Calculated properties

NdPt3Be2 (space group Pnma) by DFT (r2SCAN) => density 12.49 g/cm³, energy above competing phases 204 meV/atom, states at Fermi level 0.33 per eV per atom
Na5Bi6Te12 (space group P2/m, no. 10) by r2SCAN+rVV10 => density 6.38 g/cm³, energy above competing phases 21 meV/atom, cohesive energy 2.78 eV/atom
Ba35ZnO36 (space group P1) by r2SCAN0 => density 6.21 g/cm³, energy above competing phases 41 meV/atom
CoScTe (space group F-43m, no. 216) by DFT (r2SCAN) => density 7.05 g/cm³, energy above competing phases 148 meV/atom, cohesive energy 4.45 eV/atom
AlSi4C4N (space group Pmn21, no. 31) by DFT (r2SCAN) => density 3.23 g/cm³, energy above competing phases 16 meV/atom, cohesive energy 6.30 eV/atom
Mg12Ni5Ti2O21 (space group C2, no. 5) by DFT (r2SCAN) => density 4.41 g/cm³, energy above competing phases 56 meV/atom, cohesive energy 5.36 eV/atom
Ag3Cd2Al3 (space group P3m1, no. 156) by DFT (r2SCAN) => density 7.37 g/cm³, cohesive energy 2.67 eV/atom, states at Fermi level 0.322 per eV per atom
CaMo3S4 (space group P-1, no. 2) by r2SCAN+rVV10 => density 5.00 g/cm³, energy above competing phases 16 meV/atom, cohesive energy 5.24 eV/atom